compound & symmetry & system & functional & remark & result \\
\hline
rutile titanium dioxide & P4₂/mnm & tantalum substitutional on titanium (Ta_Ti), charge +1, atom: O with 1 Ta at 1.97 Å and 2 Ti at 2.00 Å, 2.0 Å from the defect & r²SCAN ΔSCF & such values missed their lab check & O 1s core-level binding energy shift from the defect-free crystal 0.25 eV; initial-state contribution to the O 1s core-level shift relative to the perfect crystal 0.09 eV; final-state contribution to the O 1s core-level shift relative to the perfect crystal 0.16 eV \\
reaction Al(CH3)3* → Al(CH3)2* + CH3* on Al-terminated RuAl(100) precovered with 1.9 chd per nm² & - & 1.61 nm² cell, chd: 1,3-cyclohexadiene & RPBE//rev-vdW-DF2 & the program warned about an electronic state & E_TS − E(separately adsorbed products) 0.69 eV \\
F on O's site in amorphous InGaZnO4 (cooled at 270 K/ps) & - & mean over sites & DD-PBE0 + transition-state theory with r²SCAN prefactors & a learned potential made the glass; not checked against measurements; a lower hop is often missed; one hop doesn't show how mobile it is; leaves out hops that are too fast for the theory, which lowers the mean & log10(rate/s⁻¹) of the lowest-barrier F hop to a new site, q = +1, T = 100 °C -5.8; log10(rate/s⁻¹) of the lowest-barrier F hop to a new site, q = +1, T = 250 °C -0.4; log10(rate/s⁻¹) of the lowest-barrier F hop to a new site, q = +1, T = 400 °C 2.7 \\
layered hexagonal (held flat) ZnO with Ca on 8.33% of the cation sites & - & clamped to the wurtzite phase's (0001) plane at 0% biaxial strain, one quasi-random Zn44Ca4O48 cell & r2SCAN & not checked against measurements & energy difference from the wurtzite film, E − E_film(wurtzite) 217.6 meV per formula unit \\
bare θ-TaN(0001), ending in Ta & - & ordered monolayer of the carboxylic acid C7H6O2 (R-COOH → RCOO* + ½ H2, R = phenyl), coverage 3.36 molecules nm⁻², 1 per surface cell & rev-vdW-DF2 & not checked against measurements; the uncoated surface has a lower, rebuilt form; a carboxylate has bent over, and binds through its carbon too & average reaction energy per adsorbate (uncoated surface and gas as reference, negative = favourable) -3.61 eV; reaction energy per unit area relative to the uncoated surface and gas-phase molecules (negative = favorable) -12.1 eV/nm² \\
amorphous In-Ga-Zn oxide (In:Ga:Zn = 2:3:1) & - & O atom (bonded to 3 In and 1 Ga at 1.98 to 2.29 Å), defect-free, quenched sample 4 & r2SCAN & such values missed their lab check; a learned potential made the glass & ¹⁷O quadrupolar coupling constant C_Q -0.77 MHz; EFG asymmetry parameter η 0.77 \\
a-InGaZnO (In:Ga:Zn = 3:2:1) & - & Ga atom (bonded to 4 O; 3.48 Å from the defect) at an O vacancy (charge +2; the missing O was bonded to 1 In, 2 Ga and 1 Zn; nearest metals Zn at 2.4 Å, Ga at 2.5 Å, In at 2.8 Å, Ga at 2.9 Å and Ga at 3.5 Å) & HSE06 on r²SCAN geometries & such values missed their lab check; a learned potential made the glass & ⁷¹Ga NMR quadrupolar coupling parameter C_Q 3.7 MHz \\
OOH adsorbed on Ru(0001) precovered with 1.9 chd per nm² & - & 1.59 nm² cell, chd: 1,3-cyclohexadiene & optB88-vdW//rev-vdW-DF2 & the same calculation in rev-vdW-DF2 missed its lab check on clean surfaces; an adsorbed state may be short-lived; a bond is so stretched that an adsorbate may be little more than its pieces; includes a transfer of charge that depends on the cell, and is probably overstated; the clean surface was searched harder than the layer; the clean surface's cell may differ in width & ΔΔE_ads vs. clean surface (positive = weaker binding) 0.12 eV \\
Ti2N & P42/mnm & Sc migration by the vacancy mechanism, on Ti's site, paired with a vacancy of Ti & PBEsol on r²SCAN geometries & not checked against measurements & binding energy of the solute–vacancy pair (positive values mean binding) 0.08 eV \\
unmodified MgO (100) surface & - & ordered monolayer of the phosphonic acid C10H6F17O3P (R-PO(OH)2 → RPO3H* + H*, R = 1H,1H,2H,2H-perfluorodecyl, H* on a surface anion), coverage 2.84 molecules nm⁻², 1 per surface cell & rev-vdW-DF2 & this kind of calculation missed its lab check & adlayer thickness from the outermost atom of the uncoated surface to that of the adsorbates, disregarding hydrogen 13.6 Å \\
gaseous W(CO)4(PMe3) & - & name: tetracarbonyl(trimethylphosphine)tungsten & ωB97M-V//ωB97X-D3(BJ) & - & energy of the optimised cation relative to the vertically ionised molecule -0.24 eV; ΔE for anion relaxation from the neutral equilibrium structure -0.16 eV \\
amorphous InGaO_x (In/Ga = 2/1) & - & Ga atom (bonded to 4 O; 3.46 Å from the defect) at an O vacancy (charge +2; the missing O was bonded to 1 In and 2 Ga; nearest metals Ga at 2.6 Å, In at 2.7 Å, In at 2.9 Å, Ga at 2.9 Å and Ga at 3.5 Å) & HSE06 on r²SCAN geometries & such values missed their lab check; a learned potential made the glass; includes a lasting rearrangement of the glass; the sign means little, as η is near 1 & ⁷¹Ga NMR quadrupolar coupling parameter C_Q -17.3 MHz \\
freestanding Hf₀.₅Zr₀.₅O₂ membrane with (011) faces and 8 cation layers, derived from the antipolar orthorhombic Pbca polymorph & - & indexed with a = 10.0 Å, b = 5.2 Å, c = 5.1 Å, alternating Hf/Zr layers, coverage of 3 H₂O per 73 Å² surface cell on each side & r²SCAN+rVV10 & not checked against measurements; sensitive to the arrangement of H & d_1,2 (cation layers numbered from the higher-E_vac surface) 1.743 Å; d_2,3 (cation layers numbered from the higher-E_vac surface) 1.863 Å; d_3,4 (cation layers numbered from the higher-E_vac surface) 1.804 Å; d_4,5 (cation layers numbered from the higher-E_vac surface) 1.833 Å; d_5,6 (cation layers numbered from the higher-E_vac surface) 1.806 Å; d_6,7 (cation layers numbered from the higher-E_vac surface) 1.858 Å \\
CaO bulk & Fm-3m & etch reaction CaO(s) + 2 HCl(g) + NH3(g) → CaCl2(NH3)(g) + H2O(g) & ωB97M-V//r²SCAN+rVV10 & only r2SCAN+rVV10 has a lab check's verdict & overall energy of reaction per atom etched -0.15 eV \\
wurtzite AlN & P63mc & Mn on Al's site, net spin 3 μB at charge +1 and 4 μB at charge 0 & DD-r²SCAN & from an extrapolated curve; such barriers missed their lab check, and real ones can be far lower & classical thermal barrier for hole capture from the 1D configuration-coordinate model, starting charge state 0 0.32 eV \\
Rh₅₀Ti₅₀ (amorphous) & - & prepared by the melt-quenching technique & r²SCAN on PBEsol geometries & a learned potential made the glass & N(E_F) 0.76 states/(eV atom) \\
cubic Y2O3 & Ia-3 & vacancy of Y, on the Y site with 6 O neighbours at a mean 2.28 Å, net spin 0 μB at charge -1 and 1 μB at charge -2, in a metastable form at charge -1 & r2SCAN & one charge is never the lowest (negative U); a lower electronic state was found; the host also self-traps holes; such barriers missed their lab check, and real ones can be far lower & classical thermal barrier for hole capture from the 1D configuration-coordinate model, starting charge state -2 0.02 eV; ΔE_b for h⁺ capture (Marcus), initial charge state -2 0.01 eV \\
a-InGaZnO (In:Ga:Zn = 1:4:1) & - & Ga atom (bonded to 4 O; 3.55 Å from the defect) at an O vacancy (charge 0; the missing O was bonded to 1 In and 2 Ga; nearest metals Ga at 1.3 Å, In at 1.9 Å, Ga at 2.0 Å, Zn at 3.3 Å and Ga at 3.4 Å) & HSE06 on r²SCAN geometries & such values missed their lab check; a learned potential made the glass & ⁷¹Ga NMR quadrupolar coupling parameter C_Q -17.9 MHz \\
α-Al2O3 & R-3c & Hf on Al's site next to Zr on Al's site, charge 0, atom: O with 2 Al at 1.83 to 1.84 Å, 1 Hf at 2.15 Å and 1 Zr at 2.19 Å, 2.1 Å from the defect & PBEsol ΔSCF on r²SCAN geometries & such values missed their lab check & O 1s core-level binding energy shift from the defect-free crystal -0.35 eV \\
NbN & P-6m2 & interstitial Na & RPBE on r²SCAN geometries & not checked against measurements; a structure wasn't relaxed in its final electronic state & solution energy of Na relative to bulk Na 10.02 eV \\
TiN(001)/P4mm-PbZr₀.₅Ti₀.₅O₃(001)/TiN(001) capacitor under short-circuit boundary conditions & - & 17 cation planes thick, ending in (Zr,Ti)O2, ordered alloy, rock-salt TiN strained to fit the film, abrupt single-domain model, at the interface that the polarization points toward & r²SCAN+rVV10 & not checked against measurements; the electrode is strained by up to 5.5% & areal density of contacts between oxygen in the film and titanium in the electrode 12.6 per nm²; shortest O(film)–Ti(electrode) distance 2.19 Å; avg. contact length, film O to electrode Ti 2.19 Å; 2D density of Ti_film–Ti_electrode contact pairs 12.6 per nm²; closest-contact distance d_min from film-side Ti to electrode-side Ti 2.85 Å; Ti–Ti distance averaged over contacts spanning the film–electrode interface 2.85 Å \\
OH-terminated amorphous HfO₂ (6.7 OH nm⁻²) & - & C atom (in C5HF6O2; bonded to 3 F and C; one of 2 alike) of reacted hexafluoroacetylacetone (enol) (split into C5HF6O2 (on Hf) and H (on O)), surface coverage 0.84 nm⁻² & PBEsol ΔSCF on r²SCAN+rVV10 geometries & not checked against measurements; one small patch, and a learned potential made the glass; other products may be lower & core-level C 1s binding-energy shift relative to C bonded to 3 F and C in gaseous Hhfac, a mean over 2 such atoms -2.09 eV \\
a-InGaZnO (In:Ga:Zn = 4:1:1) & - & O atom (neighbours Ga at 1.88 Å (which has 4 O), Ga at 1.96 Å (4 O), Zn at 2.15 Å (3 O), In at 2.16 Å (5 O); 2.33 Å from the defect) at an O vacancy (charge 0; the missing O was bonded to 2 In, 1 Ga and 1 Zn; nearest metals Zn at 1.7 Å, Ga at 2.0 Å, In at 2.4 Å, In at 2.6 Å and Ga at 3.2 Å) & HSE06 ΔSCF on r²SCAN geometries & not checked against measurements; a learned potential made the glass & core-electron binding energy shift ΔCEBE of O 1s from the O mean in the defect-free film 1.28 eV \\
baddeleyite (zirconia) & - & carbon-yttrium pair (C_O–Y_Zr), charge -1, on the O site with 4 Zr at 2.15 to 2.27 Å, atom: Y with 6 O at 2.19 to 2.37 Å and 1 C at 2.44 Å, part of the defect & r²SCAN ΔSCF & such values missed their lab check, which had only other elements & Y 3d core-level shift with respect to Y_Zr in the -1 charge state 0.05 eV; initial-state term of ΔE_B(Y 3d) (reference: Y on the Zr site, defect charge -1) 0.28 eV; final-state relaxation contribution to the Y 3d BE shift (reference: Y on the Zr sublattice at charge -1) -0.23 eV \\